First-principles data

Task: estimate the transition-state theory on rev-vdW-DF2//r2SCAN+rVV10 (no better than guessing on published processes) result for the initial uptake of bis(tert-butylimido)bis(dimethylamido)molybdenum after the inhibitor pyridine (100 Pa; a full layer wherever it stays) on TiN(100) (bare) versus OH-terminated a-Al2O3 at 7.2 per nm² (precursor at 10 Pa) (remark: this method missed its lab check on sticking probabilities; first steps on ideal surfaces, not a film's selectivity; one patch of a glass that a learned potential made; the limits are for a further step that takes 1 s or no time; the slab has a lower form; this approach missed its lab check on selectivity; uptake on TiN(100) may be too low).
Answer: log₁₀ of uptake rate on TiN(100) over Al2O3 (lower limit, 250 °C) -46.3, log₁₀ of uptake rate on TiN(100) over Al2O3 (lower limit, 350 °C) -39.1, log10 of the TiN(100)/Al2O3 uptake rate ratio, upper limit, at 250 °C -45.0 and log10 of the TiN(100)/Al2O3 uptake rate ratio, upper limit, at 350 °C -38.0